DFT results

fluorinated bixbyite Y2O3(111), with 3.1 F per nm², top Y atom (originally bonded to 3 O and 3 F) carrying 3 OCH3 (the surface has 3 F fewer), 1.94 nm² cell
functional: r2SCAN+rVV10
Bader charge of the Y atom: 2.23 e
total Bader charge of the ligands: -2.39 e
outward displacement of the Y atom: 0.03 Å
length of the Y atom's shortest bond to the surface: 2.20 Å
number of the Y atom's remaining bonds to the surface: 3

clean Al(111), ordered monolayer of the phosphonic acid C11H26NO3P (R-PO(OH)2 → RPO3H* + ½ H2, R = 11-aminoundecyl)
functional: rev-vdW-DF2
remark: not checked against measurements; a thicker slab binds a little more weakly; a small difference, which magnifies errors
reaction energy per added molecule (on going from 3.63 to 4.15 per nm², negative if favourable): -3.3 eV
reaction energy per added molecule (on going from 4.15 to 4.84 per nm², negative if favourable): -3.1 eV

a-InGaZnO4 model prepared by cooling at 270 K/ps, Ga atom (bonded to 4 O; to 5 O without the defect; 3.56 Å from the defect) at interstitial H (charge +1; as a hydroxyl; nearest metals Ga at 2.4 Å, Zn at 2.5 Å, Ga at 3.2 Å, Ga at 3.3 Å and In at 3.4 Å)
functional: DFT (r2SCAN)
remark: such values missed their lab check; a learned potential made the glass
quadrupole coupling C_Q of ⁷¹Ga: 20.9 MHz
field-gradient asymmetry η: 0.74

Ru(EtCp)2 adsorbed on amorphous HfO2 with 6.7 F per nm², coverage 0.84 per nm², intact
functional: r2SCAN+rVV10
remark: one small patch, and a learned potential made the glass; the surface is metastable, as it has a lower form
shortest bond from adsorbate C to surface Hf: 2.87 Å
largest change in Ru-C bond length on adsorption: -0.038 Å
largest change in C-C bond length on adsorption: 0.016 Å